Calculated properties

Task: estimate the r²SCAN result for Nb7SeS2 [C2/m, No. 12].
Answer: density 7.19 g/cm³, energy above competing phases 107 meV/atom, cohesive energy 5.92 eV/atom and states at Fermi level 0.64 per eV per atom

Task: estimate the r²SCAN result for ThMgAl44Si14 [P4/m].
Answer: density 3.14 g/cm³, energy above competing phases 192 meV/atom, cohesive energy 3.70 eV/atom and states at Fermi level 0.38 per eV per atom

Q: What does r²SCAN+rVV10 give for Ag7Bi8As9 [Pm, No. 6]?
A: The density is 8.81 g/cm³, the energy above competing phases is 36 meV/atom, the cohesive energy is 2.92 eV/atom and the states at Fermi level is 0.12 per eV per atom.

Q: What does r²SCAN give for RbZr10O4N8 [P21/m]?
A: The density is 6.17 g/cm³, the energy above competing phases is 48 meV/atom, the cohesive energy is 6.95 eV/atom and the states at Fermi level is 0.31 per eV per atom.